Relaxed structures from a DFT study of interstitial Zn at the Al core of the 30° Shockley partial in AlP (F-43m)

They can include metastable forms and reference structures, such as a clean host or a free molecule. Learned potentials proposed many of the starting structures, and made any amorphous part.

The defect in the dipole's cell (Al288P288Zn), relaxed in r2SCAN:
577
Lattice="20.7067 -18.9869 0.9243 19.6401 18.9869 -0.847 0 0 15.4947" pbc="T T T"
P 12.063 9.068 -0.367
Al 14.314 9.851 -0.252
Al 27.744 9.886 -0.299
P 16.599 5.917 -0.204
P 23.321 5.919 -0.166
Al 18.837 6.702 -0.168
Al 25.542 6.717 -0.215
P 18.817 9.073 -0.183
P 25.522 9.078 -0.222
Al 21.054 9.863 -0.175
P 14.341 12.235 -0.232
Al 16.595 13.014 -0.154
Al 23.297 13.029 -0.166
P 21.164 2.756 -0.088
Al 23.379 3.555 -0.106
P 21.061 12.233 -0.141
P 16.65 15.39 -0.068
P 23.32 15.396 -0.089
Al 21.298 0.389 0.031
Al 18.903 16.198 -0.043
Al 12.555 -2.814 0.246
Al 25.938 -2.778 0.229
P 28.29 -6.716 0.374
Al 10.371 -6.077 0.445
P 30.548 -3.503 0.388
Al 30.536 -5.91 0.464
P 10.401 -3.761 0.45
P 8.107 -6.755 0.58
Al 5.907 -2.775 0.707
Al 32.81 -2.766 0.746
P 5.958 -0.405 0.913
P 32.905 -0.351 1.045
P 39.761 -0.412 1.029
Al 3.793 0.415 0.955
Al 37.574 0.405 1.082
P 4.082 2.779 1.171
Al 6.379 3.509 1.254
P 6.422 5.899 1.336
Al 33.326 3.631 1.4
P 31.08 2.894 1.538
P 33.347 5.979 1.457
Al 8.684 6.661 1.494
P 9.267 -0.613 1.623
P 11.033 2.697 1.595
P 13.216 5.908 1.641
Al 28.871 6.777 1.61
P 28.873 9.122 1.62
Al 10.941 9.877 1.55
Al 13.267 3.528 1.711
P 26.668 5.933 1.716
Al 15.459 6.696 1.721
P 15.448 9.074 1.696
Al 24.407 9.871 1.724
P 17.805 2.761 1.818
P 24.501 2.757 1.839
Al 20.031 3.549 1.837
Al 26.705 3.57 1.784
P 19.97 5.918 1.776
Al 22.199 6.709 1.772
P 22.176 9.076 1.759
Al 17.693 9.857 1.752
P 17.709 12.232 1.784
P 24.408 12.233 1.754
Al 19.952 13.024 1.804
P 28.982 -0.432 1.891
Al 11.383 0.353 1.922
P 19.992 15.396 1.884
Al 22.233 16.206 1.867
P 15.76 -0.405 1.976
P 22.42 -0.41 1.983
Al 17.962 0.394 1.961
Al 24.628 0.391 1.965
P 18.084 -16.211 2.124
Al 20.326 -15.409 2.092
P 20.33 -3.562 2.107
Al 15.864 -2.772 2.112
Al 22.559 -2.778 2.113
P 20.387 -13.038 2.165
Al 22.633 -12.251 2.178
Al 15.944 -12.23 2.221
P 22.653 -9.878 2.202
Al 18.176 -9.082 2.204
P 18.154 -6.716 2.189
P 24.89 -6.728 2.22
Al 13.69 -5.947 2.25
Al 20.386 -5.931 2.172
P 13.66 -3.586 2.191
P 27.087 -3.568 2.203
P 15.942 -9.869 2.251
Al 24.901 -9.105 2.251
Al 27.133 -5.946 2.29
Al 9.259 -2.904 2.327
Al 29.324 -2.767 2.258
Al 31.011 0.643 2.325
P 29.408 -9.924 2.378
Al 11.482 -9.128 2.366
P 11.484 -6.79 2.381
P 31.666 -6.709 2.429
Al 6.998 -5.956 2.534
Al 33.922 -5.939 2.611
P 7.012 -3.599 2.599
P 33.966 -3.542 2.685
Al 36.246 -2.785 2.791
Al 7.306 0.311 2.795
P 2.68 -0.406 2.861
Al 0.498 0.408 2.913
P 36.406 -0.407 2.972
Al 34.215 0.426 3.074
P 7.557 2.681 3.174
P 34.376 2.785 3.311
Al 32.239 6.769 3.419
Al 9.838 3.439 3.483
P 9.821 5.847 3.454
P 29.997 6.025 3.527
P 12.067 9.075 3.508
Al 30 3.685 3.55
Al 12.063 6.679 3.557
Al 14.315 9.867 3.619
Al 27.751 9.898 3.572
P 14.335 12.255 3.637
P 14.427 2.757 3.683
P 27.841 2.756 3.702
Al 16.66 3.546 3.738
P 16.602 5.919 3.671
P 23.325 5.921 3.708
Al 18.84 6.703 3.708
Al 25.546 6.724 3.659
P 18.821 9.074 3.691
P 25.527 9.086 3.651
Al 21.059 9.866 3.7
P 21.068 12.236 3.73
Al 16.591 13.028 3.719
Al 23.305 13.036 3.704
P 21.16 2.756 3.787
Al 23.377 3.554 3.77
P 16.639 15.406 3.803
P 23.342 15.403 3.773
Al 18.898 16.204 3.833
P 12.416 -0.42 3.927
P 19.073 -0.402 3.918
P 25.731 -0.416 3.925
Al 14.61 0.389 3.884
Al 21.287 0.388 3.906
Al 27.933 0.374 3.87
P 21.42 -16.207 4.019
Al 23.68 -15.414 4.035
Al 19.194 -2.769 4.033
Al 16.981 -15.409 4.071
P 17.037 -13.04 4.144
P 23.748 -13.04 4.114
Al 19.278 -12.247 4.11
P 19.29 -9.877 4.137
Al 21.53 -9.092 4.137
P 21.513 -6.721 4.116
Al 17.028 -5.924 4.126
Al 23.752 -5.943 4.143
P 16.974 -3.557 4.064
P 23.697 -3.571 4.071
Al 12.52 -2.785 4.11
Al 25.929 -2.78 4.112
Al 26.01 -12.28 4.185
P 26.035 -9.893 4.196
Al 14.825 -9.076 4.198
P 14.802 -6.715 4.191
P 28.295 -6.713 4.246
P 30.565 -3.474 4.246
P 12.596 -9.868 4.3
Al 28.286 -9.11 4.295
Al 10.35 -5.975 4.304
Al 30.539 -5.888 4.335
P 10.335 -3.632 4.285
P 8.111 -6.739 4.449
Al 5.935 -2.758 4.569
Al 32.856 -2.772 4.641
P 6.021 -0.391 4.688
Al 3.84 0.406 4.775
P 39.727 -0.404 4.912
Al 31.108 0.645 4.917
P 33.176 -0.431 5.022
Al 37.518 0.4 4.959
P 4.1 2.773 5.03
Al 6.399 3.496 5.104
P 6.429 5.89 5.194
Al 33.337 3.647 5.285
P 33.361 5.995 5.332
Al 8.688 6.661 5.362
Al 10.94 9.881 5.424
P 11.028 2.71 5.48
P 31.124 2.919 5.461
P 13.216 5.913 5.517
Al 28.879 6.784 5.486
P 28.873 9.134 5.497
P 9.123 -0.533 5.564
Al 13.257 3.531 5.591
Al 26.712 3.571 5.631
P 26.673 5.937 5.586
Al 15.459 6.701 5.592
Al 22.201 6.708 5.646
P 15.45 9.081 5.565
P 22.178 9.076 5.633
Al 17.696 9.864 5.622
Al 24.409 9.872 5.598
P 24.407 12.235 5.627
P 17.801 2.761 5.696
P 24.505 2.759 5.708
Al 20.03 3.546 5.715
P 19.971 5.916 5.652
P 17.715 12.239 5.65
Al 19.96 13.032 5.673
P 20.013 15.405 5.749
Al 22.261 16.213 5.732
P 29.162 -0.371 5.801
Al 11.222 0.345 5.832
Al 17.931 0.393 5.838
Al 24.61 0.392 5.841
P 15.711 -0.395 5.859
P 22.406 -0.411 5.858
P 18.066 -16.215 5.992
Al 20.314 -15.415 5.963
P 20.385 -13.042 6.039
Al 20.385 -5.93 6.046
P 20.326 -3.561 5.981
Al 15.833 -2.761 5.989
Al 22.553 -2.778 5.988
Al 22.633 -12.253 6.052
Al 15.951 -12.22 6.097
P 15.946 -9.86 6.124
P 22.656 -9.878 6.075
Al 18.179 -9.078 6.078
Al 24.905 -9.1 6.12
P 18.153 -6.712 6.062
P 24.9 -6.721 6.091
Al 13.668 -5.917 6.127
P 13.618 -3.554 6.07
P 27.115 -3.549 6.072
Al 29.356 -2.727 6.122
Al 11.465 -9.067 6.243
Al 27.144 -5.932 6.161
Al 9.206 -2.754 6.206
P 29.409 -9.925 6.251
P 11.444 -6.709 6.26
P 31.664 -6.705 6.301
Al 6.995 -5.949 6.404
Al 33.924 -5.949 6.5
P 7.005 -3.601 6.468
P 33.97 -3.567 6.59
Al 7.272 0.361 6.627
Al 36.243 -2.784 6.678
P 2.754 -0.398 6.721
Al 0.547 0.402 6.772
P 36.42 -0.41 6.898
Al 34.225 0.426 6.993
P 7.532 2.721 7.058
P 34.394 2.79 7.193
P 9.817 5.857 7.331
Al 32.238 6.776 7.284
Al 9.82 3.451 7.352
Al 29.993 3.663 7.407
P 30.003 6.011 7.401
Al 12.06 6.68 7.432
P 12.067 9.077 7.383
Al 27.753 9.908 7.449
P 16.598 5.919 7.544
Al 25.553 6.723 7.531
P 25.531 9.088 7.526
Al 14.319 9.857 7.494
P 14.347 12.238 7.514
P 14.415 2.756 7.561
P 27.824 2.785 7.571
Al 16.65 3.545 7.613
Al 23.389 3.554 7.644
P 23.33 5.921 7.584
Al 18.836 6.705 7.58
P 18.82 9.077 7.562
Al 21.059 9.871 7.571
P 21.072 12.242 7.603
Al 16.599 13.021 7.591
Al 23.31 13.043 7.579
Al 27.963 0.426 7.686
P 21.168 2.757 7.663
P 16.661 15.396 7.672
P 23.354 15.412 7.652
Al 18.917 16.202 7.701
P 12.329 -0.4 7.838
P 19.072 -0.4 7.786
P 25.766 -0.405 7.773
Al 14.547 0.388 7.777
Al 21.29 0.389 7.784
P 21.429 -16.211 7.883
Al 23.69 -15.422 7.895
P 16.965 -3.555 7.929
P 23.708 -3.565 7.939
Al 19.189 -2.768 7.904
Al 16.987 -15.407 7.951
P 17.045 -13.037 8.018
P 23.753 -13.046 7.983
Al 26.013 -12.279 8.044
Al 19.283 -12.246 7.984
P 19.296 -9.875 8.009
Al 21.535 -9.09 8.009
P 21.519 -6.718 7.987
Al 17.023 -5.921 7.995
Al 23.758 -5.938 8.013
Al 12.474 -2.758 8.003
Al 25.942 -2.772 7.973
P 26.036 -9.893 8.064
Al 14.823 -9.07 8.067
P 14.796 -6.709 8.055
P 28.295 -6.714 8.119
P 30.558 -3.481 8.121
P 12.591 -9.855 8.158
Al 28.287 -9.11 8.166
Al 10.314 -5.883 8.201
Al 30.538 -5.888 8.209
P 10.256 -3.516 8.206
P 8.103 -6.725 8.328
Al 5.958 -2.767 8.444
Al 32.833 -2.749 8.521
P 6.131 -0.399 8.58
Al 3.92 0.4 8.658
P 39.786 -0.409 8.776
Al 37.586 0.399 8.822
P 33.022 -0.38 8.881
P 4.101 2.774 8.903
Al 6.378 3.539 8.973
P 6.423 5.922 9.068
Al 33.331 3.632 9.156
P 33.359 5.984 9.197
Al 8.687 6.67 9.239
P 31.095 2.937 9.334
Al 10.941 9.883 9.299
P 10.998 2.697 9.354
P 13.209 5.901 9.393
Al 28.887 6.775 9.356
P 15.448 9.072 9.442
P 28.875 9.127 9.369
Al 13.239 3.516 9.467
Al 26.725 3.573 9.517
P 19.968 5.918 9.523
P 26.679 5.938 9.464
Al 15.453 6.692 9.468
Al 22.198 6.711 9.516
P 22.176 9.079 9.505
Al 17.694 9.859 9.497
Al 24.408 9.876 9.469
P 17.715 12.235 9.527
P 24.408 12.24 9.505
Al 19.96 13.031 9.548
P 17.798 2.76 9.567
P 24.519 2.759 9.589
Al 20.026 3.548 9.583
P 20.015 15.404 9.628
Al 22.263 16.214 9.61
P 15.714 -0.4 9.716
P 22.446 -0.406 9.728
P 29.013 -0.421 9.653
Al 17.928 0.392 9.7
Al 24.664 0.393 9.711
Al 20.33 -15.415 9.833
P 20.335 -3.558 9.847
Al 11.192 0.344 9.804
Al 31.078 0.644 9.762
P 18.087 -16.215 9.865
P 20.393 -13.043 9.911
Al 22.639 -12.255 9.922
P 22.658 -9.881 9.948
Al 18.181 -9.079 9.947
P 18.157 -6.713 9.928
Al 20.389 -5.928 9.915
P 13.613 -3.562 9.932
P 27.098 -3.564 9.946
Al 15.828 -2.765 9.856
Al 22.565 -2.775 9.857
Al 15.95 -12.225 9.965
P 15.948 -9.864 9.989
Al 24.905 -9.105 9.992
P 24.895 -6.726 9.964
Al 13.668 -5.922 9.995
Al 27.138 -5.942 10.032
Al 29.334 -2.757 9.991
P 29.41 -9.917 10.126
Al 11.465 -9.067 10.102
P 11.441 -6.708 10.112
P 31.669 -6.702 10.175
Al 6.997 -5.942 10.287
Al 9.224 -2.744 10.254
Al 33.931 -5.954 10.366
P 7.012 -3.59 10.365
P 33.987 -3.572 10.441
Al 36.263 -2.793 10.539
P 2.779 -0.396 10.59
Al 0.567 0.401 10.646
Al 7.226 0.39 10.579
P 36.468 -0.422 10.736
P 9.306 -0.503 10.831
Al 34.269 0.371 10.806
P 7.49 2.755 10.925
P 34.396 2.755 11.055
Al 32.247 6.768 11.147
Al 9.79 3.436 11.225
P 9.81 5.847 11.207
Al 30.024 3.685 11.309
P 30.006 6.025 11.292
Al 12.053 6.671 11.306
P 12.065 9.069 11.256
Al 27.749 9.898 11.318
P 14.417 2.742 11.434
P 16.596 5.915 11.419
Al 25.545 6.726 11.399
P 18.818 9.073 11.437
P 25.526 9.087 11.397
Al 14.315 9.854 11.369
Al 21.056 9.866 11.445
P 14.341 12.238 11.389
P 21.163 2.757 11.529
P 27.856 2.784 11.464
Al 16.649 3.542 11.486
Al 23.378 3.556 11.508
P 23.324 5.922 11.452
Al 18.835 6.701 11.453
P 21.067 12.237 11.479
Al 16.596 13.017 11.466
Al 23.304 13.037 11.455
P 23.341 15.406 11.534
P 19.084 -0.402 11.639
Al 21.295 0.389 11.637
Al 27.988 0.424 11.613
P 16.653 15.394 11.551
Al 18.909 16.201 11.576
P 12.431 -0.425 11.744
P 25.789 -0.403 11.69
Al 14.62 0.375 11.669
P 21.434 -16.211 11.76
Al 16.988 -15.416 11.816
Al 23.692 -15.422 11.771
P 16.976 -3.562 11.789
P 23.711 -3.563 11.815
Al 19.196 -2.769 11.768
P 17.044 -13.044 11.887
P 23.755 -13.044 11.858
Al 26.011 -12.268 11.925
Al 19.283 -12.249 11.854
P 19.295 -9.877 11.881
P 26.036 -9.883 11.942
Al 14.829 -9.079 11.933
Al 21.535 -9.09 11.881
P 14.805 -6.72 11.916
P 21.52 -6.717 11.86
Al 17.03 -5.926 11.861
Al 23.76 -5.938 11.888
Al 12.515 -2.783 11.892
Al 25.947 -2.774 11.854
P 12.599 -9.87 12.011
Al 28.288 -9.104 12.042
P 28.299 -6.705 11.993
P 30.571 -3.462 11.994
Al 10.347 -5.972 12.098
Al 30.543 -5.882 12.081
P 10.326 -3.63 12.141
P 8.108 -6.739 12.203
Al 5.938 -2.769 12.326
Al 32.87 -2.781 12.377
Al 31.172 0.644 12.351
P 6.061 -0.396 12.5
P 39.77 -0.408 12.643
Al 3.869 0.405 12.567
Al 37.566 0.398 12.695
P 33.208 -0.437 12.782
P 4.088 2.777 12.789
Al 6.365 3.544 12.856
Al 33.374 3.631 13.022
P 6.418 5.924 12.951
P 33.362 5.979 13.067
Al 8.683 6.668 13.112
P 10.974 2.652 13.224
Al 28.867 6.787 13.226
P 28.87 9.129 13.242
Al 10.94 9.879 13.169
P 31.153 2.871 13.26
Al 13.229 3.487 13.336
P 13.198 5.879 13.265
P 26.665 5.94 13.333
Al 15.445 6.681 13.341
P 15.442 9.063 13.316
Al 24.403 9.865 13.344
P 17.809 2.76 13.437
Al 26.694 3.579 13.377
P 19.969 5.918 13.396
Al 22.198 6.708 13.39
P 22.172 9.073 13.379
Al 17.689 9.852 13.371
P 17.71 12.227 13.402
P 24.398 12.226 13.379
Al 19.953 13.024 13.423
P 24.495 2.76 13.452
Al 20.033 3.549 13.456
P 20 15.397 13.502
Al 22.242 16.21 13.486
P 15.793 -0.412 13.589
P 22.408 -0.411 13.594
P 29.28 -0.338 13.634
Al 11.169 0.293 13.644
Al 17.984 0.395 13.574
Al 24.609 0.395 13.575
P 18.083 -16.216 13.738
Al 20.328 -15.414 13.706
P 20.329 -3.562 13.719
Al 15.868 -2.778 13.73
Al 22.557 -2.778 13.729
P 20.391 -13.041 13.784
Al 22.639 -12.251 13.796
Al 15.955 -12.227 13.836
P 22.66 -9.875 13.822
Al 18.179 -9.081 13.82
P 18.155 -6.715 13.801
P 24.906 -6.713 13.84
Al 20.386 -5.93 13.788
P 13.664 -3.594 13.802
P 27.131 -3.529 13.822
P 15.946 -9.867 13.863
Al 24.909 -9.096 13.87
Al 13.694 -5.952 13.867
Al 27.152 -5.923 13.907
Al 29.384 -2.74 13.89
P 29.408 -9.92 14
Al 11.483 -9.131 13.971
P 11.487 -6.795 13.982
P 31.665 -6.707 14.047
Al 9.219 -2.906 14.131
Al 6.988 -5.974 14.158
Al 33.926 -5.958 14.246
P 6.981 -3.622 14.242
P 33.975 -3.572 14.331
Al 36.253 -2.801 14.421
P 2.723 -0.4 14.474
Al 0.529 0.405 14.522
Al 7.092 0.387 14.509
P 36.463 -0.427 14.638
Al 34.296 0.422 14.707
P 9.195 -0.606 14.813
P 7.495 2.735 14.802
P 34.415 2.785 14.944
Al 32.249 6.754 15.024
Zn 31.131 0.756 15.07
Al 9.804 3.437 15.1
P 9.81 5.844 15.078
P 29.998 6.029 15.144
Al 29.953 3.702 15.152
Al 12.055 6.671 15.176
P 14.43 2.745 15.3
P 27.802 2.789 15.317
Al 16.66 3.545 15.354
P 12.504 -0.45 15.518
P 19.09 -0.403 15.534
P 25.735 -0.412 15.516
Al 14.671 0.382 15.499
Al 27.911 0.431 15.46
P 21.423 -16.209 15.638
Al 19.204 -2.771 15.649
Al 17.009 -15.403 15.696
Al 23.681 -15.415 15.654
P 23.748 -13.041 15.735
Al 19.284 -12.244 15.729
P 21.515 -6.717 15.734
Al 17.035 -5.931 15.742
P 16.987 -3.566 15.676
P 23.703 -3.566 15.686
P 17.044 -13.035 15.764
Al 26.008 -12.278 15.809
P 19.292 -9.873 15.756
P 26.032 -9.892 15.82
Al 14.83 -9.088 15.812
Al 21.533 -9.089 15.755
P 14.812 -6.729 15.802
Al 23.756 -5.939 15.762
P 12.602 -9.888 15.901
Al 28.283 -9.112 15.916
